{"compound": "pristine cobalt (0001) substrate", "system": "surface Co atom (bonded to 9 Co, and to Cl and Ti of the adsorbate; 0.2 Å above the adsorbate-free surface's top heavy atom) beside the adsorbed product of the step TiCl4 → TiCl3* + Cl*, surface coverage 1.19 nm⁻²", "method": "r2SCAN ΔSCF on r2SCAN+rVV10 geometries", "remark": "its lab check passed, but had no case like this; the product may have lower forms; about the mean of a spin-split line", "Co 2p3/2 binding energy shift relative to the substrate peak [eV]": -0.12, "Co 2p3/2 initial-state shift vs. the substrate line [eV]": -0.17, "final-state component of the Co 2p3/2 CLS (referenced to the substrate line) [eV]": 0.05}
{"compound": "bare monoclinic HfO2(-111)", "system": "Co atom (bonded to 5 C and Co; one of 2 alike) of intact adsorbed dicobalt hexacarbonyl tert-butylacetylene, coverage 0.76 per nm²", "method": "PBEsol ΔSCF on r2SCAN+rVV10 geometries", "remark": "not checked against measurements; at best metastable, as a reacted form is lower; less sure for a transition metal in a compound", "core-level Co 2p3/2 binding-energy shift (relative to Co bonded to 5 C and Co in gaseous CCTBA) [eV]": -1.31}
{"compound": "pristine ruthenium (0001) substrate", "system": "Co atom (bonded to 10 C) of intact adsorbed CoCp2, surface coverage 0.99 nm⁻²", "method": "r2SCAN ΔSCF on r2SCAN+rVV10 geometries", "remark": "not checked against measurements; may be in another magnetic state; less sure for a transition metal in a compound", "core-level Co 2p3/2 binding-energy shift (relative to Co bonded to 7 C in gaseous CoCp(CO)2, after adding the adsorbate-free surface's work function) [eV]": -3.17, "initial-state part of the Co 2p3/2 shift (relative to Co bonded to 7 C in gaseous CoCp(CO)2, after adding the adsorbate-free surface's work function) [eV]": 0.55, "final-state (screening) part of the Co 2p3/2 shift (relative to Co bonded to 7 C in gaseous CoCp(CO)2, after adding the adsorbate-free surface's work function) [eV]": -3.72}
{"compound": "bare CoSi2(111), ending in a Si-Co-Si trilayer", "system": "surface Co atom (bonded to 7 Si, and to Cl of the adsorbate; 0.4 Å below the adsorbate-free surface's top heavy atom) beside intact adsorbed WOCl4, coverage 0.91 per nm²", "method": "PBEsol ΔSCF on r2SCAN+rVV10 geometries", "remark": "its lab check passed, but had no case like this; partly dissociated, with a bond stretched by over 18%; at best metastable, as a reacted form is lower", "Co 2p3/2 binding energy shift relative to the substrate peak [eV]": -0.26}